- amorphous In-Ga oxide (In:Ga = 1:1), O atom (neighbours Ga at 1.84 Å (which has 4 O), Ga at 2.01 Å (5 O), In at 2.08 Å (6 O); 2.77 Å from the defect) at an O vacancy (charge +2; the missing O was bonded to 2 In and 1 Ga; nearest metals In at 2.1 Å, In at 2.4 Å, Ga at 2.6 Å, Ga at 3.6 Å and In at 3.7 Å): LAK ΔSCF on r2SCAN geometries (remark: not checked against measurements; a learned potential made the glass; includes a lasting rearrangement of the glass; without the cell's charged background, about 0.2 eV higher per unit of positive charge) O 1s binding energy relative to the average for oxygen in the defect-free film -0.62 eV